DFT results

Heusler DyPd2In
functional: r2SCAN
interband ε2 at 3 eV: 5.7
interband ε2 at 5 eV: 8.0

Th2SbN2 (I4/mmm)
functional: r2SCAN
abs. cross section per particle volume (small sphere in water, 400–700 nm): 4.3 μm²/μm³
abs. cross section per particle volume (small sphere in water, 700–1350 nm): 18 μm²/μm³

LaPdPtAl (R3m)
functional: r2SCAN
second-order elastic constant C11: 165 GPa
second-order elastic constant C12: 80.6 GPa
second-order elastic constant C13: 75.3 GPa
second-order elastic constant C33: 121 GPa
second-order elastic constant C44: 25.1 GPa
second-order elastic constant C14: -4.8 GPa

Ni4GeP (Pnma)
functional: r2SCAN
abs. cross section per particle volume (small sphere in water, 400–700 nm): 17 μm²/μm³
abs. cross section per particle volume (small sphere in water, 700–1350 nm): 4.0 μm²/μm³

C6H20CuNiO16 (P-1)
functional: r²SCAN+U+rVV10
second-order elastic constant C44: 16.4 GPa
second-order elastic constant C55: 11.9 GPa
second-order elastic constant C66: 11.9 GPa
second-order elastic constant C14: -4.7 GPa
second-order elastic constant C15: 8.2 GPa
second-order elastic constant C16: -12.1 GPa

ordered Hf1.5Ti1.5Al (Pmmm)
functional: r2SCAN
n(Hf 5d) per atom summed over filled states: 3.2
hafnium 5d band centre (filled states only, Fermi level at zero): -1.75 eV
n(Ti 3d) per atom summed over filled states: 2.9
titanium 3d band centre (filled states only, Fermi level at zero): -1.28 eV
n(Al 3p) per atom summed over filled states: 2.5
aluminum 3p band centre (filled states only, Fermi level at zero): -2.59 eV

Cu2HfGa (Fm-3m)
functional: r2SCAN
intensity reflection coefficient at 450 nm: 47 %
intensity reflection coefficient at 550 nm: 48 %
intensity reflection coefficient at 633 nm: 49 %
intensity reflection coefficient at 650 nm: 48 %

B2 YIn (Pm-3m)
functional: r2SCAN
remark: metallic, and in good metals electrons carry most of the heat
electronic thermal conductivity from the Wiedemann–Franz law at 300 K: 26 W/mK
Pugh ratio (K/G): 2.64
longitudinal sound velocity vL: 3.80 km s⁻¹
transverse elastic wave velocity vt: 1.91 km s⁻¹
average sound speed v_avg: 2.14 km s⁻¹
Debye temperature (ΘD): 214 K
minimal lattice thermal conductivity (k_min): 0.48 W/mK

Ag3SeF (P21/c)
functional: r2SCAN
me* along b: 0.19 m0
effective mass of electrons at an angle of 9° to the crystallographic a axis: 0.20 m0
conduction-band effective mass at 9° from the normal to the (001) plane: 1.5 m0

Nb5Au2 (I4/mmm)
functional: r2SCAN
abs. cross section per particle volume (small sphere in water, 400–700 nm): 11 μm²/μm³
abs. cross section per particle volume (small sphere in water, 700–1350 nm): 4.6 μm²/μm³

C17H8Br2F4O2 (P-1)
functional: r²SCAN+rVV10
average electron effective mass: 4.20 m0

ScOBr (Pmmn)
functional: r²SCAN+rVV10
n(Sc 3d) per atom summed over filled states: 1.2
normalized first moment of the occupied Sc 3d projected density of states about the VBM: -2.92 eV
n(O 2p) per atom summed over filled states: 5.0
normalized first moment of the occupied O 2p projected density of states about the VBM: -3.11 eV
n(Br 4p) per atom summed over filled states: 5.4
normalized first moment of the occupied Br 4p projected density of states about the VBM: -1.27 eV

C10H7N5O2 (Cc)
functional: r²SCAN+rVV10 shifted to the HSE06 gap
calculated onset–gap separation (E_onset − E_gap): 0.02 eV
direct-transition absorption onset at α = 10 × 10⁴ cm⁻¹: 3.49 eV
linear absorption coefficient (direct transitions, 589 nm): 0.00 per μm
ideal PCE at 0.5 μm absorber thickness (direct transitions only): 13.4 %

CaCo2SiC (Cmcm)
functional: r2SCAN
reflectance dip wavelength: 740 nm
R at the reflectance dip: 47 %

La2PtAg (P21/m)
functional: r2SCAN
real dielectric function ε1(633 nm): -4.0
imaginary part of the dielectric constant at a wavelength of 633 nm: 11

K2PuCl5 (Pnma)
functional: r²SCAN+U
normalized first moment of the occupied Cl 3p projected density of states about the VBM: -2.52 eV

BiCdI (P21/m)
functional: HSE06
calculated band gap Eg: 1.13 eV

Ag5Au2Zn5 (C2/m)
functional: r2SCAN
CIELAB lightness L*: 89
CIELAB a* (+ red, − green): 5
CIELAB b*: 12
C* value in CIELAB color space: 13

perovskite CdVO3
functional: r²SCAN+U
band-gap shift per unit pressure: -13.1 meV/GPa
calculated slope of Eg versus the natural logarithm of volume: 2.63 eV
logarithmic volume derivative of the magnetic moment: 0.71
bulk modulus B: 200 GPa

LaRhTiO6 (C2)
functional: r2SCAN
electron m* at 19° relative to the c axis: 4.5 m0
me* along b: 14 m0
electron eff. mass (19° off the (100) normal): 15 m0

NbPdSi (Pnma)
functional: r2SCAN
intensity reflection coefficient at 450 nm: 50 %
intensity reflection coefficient at 550 nm: 53 %
intensity reflection coefficient at 633 nm: 52 %
intensity reflection coefficient at 650 nm: 53 %

Pd2SnBi (Pmmn)
functional: r2SCAN
interband ε2 at 0.5 eV: 94
interband ε2 at 0.75 eV: 66
interband ε2 at 1 eV: 59
interband ε2 at 1.25 eV: 37
interband ε2 at 1.5 eV: 24
interband ε2 at 2 eV: 14

Sc4AsP2S (P2/m)
functional: r2SCAN
second-order elastic constant C44: 81.7 GPa
second-order elastic constant C55: 82.1 GPa
second-order elastic constant C66: 70.8 GPa
second-order elastic constant C15: -17.7 GPa
second-order elastic constant C25: 17.1 GPa
second-order elastic constant C35: -0.1 GPa

Sr3HgIn (Cmcm)
functional: r2SCAN
average QTAIM atomic volume of Sr: 27.0 Å3
average QTAIM atomic volume of Hg: 50.2 Å3
average QTAIM atomic volume of In: 54.6 Å3